Computed values

We ran HSE06 (partly with r2SCAN force constants) + T-matrix and Boltzmann transport on the point defect Fᵢ in alpha-aluminium oxide [R3̄c] (1E20 defects/cc, defect charge +1, free-carrier scattering off) (remark: the same calculation in r2SCAN missed its lab check on dopants that give free carriers; the defect's scattering is probably a little low) and found that its mean phonon-defect scattering rate from the force-constant change alone (2 THz) is 2.6 ns⁻¹, its mean phonon-defect scattering rate from the force-constant change alone (3 THz) is 22 ns⁻¹, its mean phonon-defect scattering rate from the force-constant change alone (4 THz) is 170 ns⁻¹, its mean phonon-defect scattering rate from the force-constant change alone (6 THz) is 120 ns⁻¹, its mean phonon-defect scattering rate from the force-constant change alone (8 THz) is 120 ns⁻¹ and its mean phonon-defect scattering rate from the force-constant change alone (12 THz) is 140 ns⁻¹.
When a perovskite SrTiO₃/SrHfO₃ (110) superlattice (m = 3 and n = 1 cation layers, stress σ = 0, P21) is calculated with r2SCAN+rVV10 (remark: not checked against measurements), the share of O in the valence band edge is 0.98, the share of Ti in the conduction band edge is 0.87 and the share of Hf in the conduction band edge is 0.05.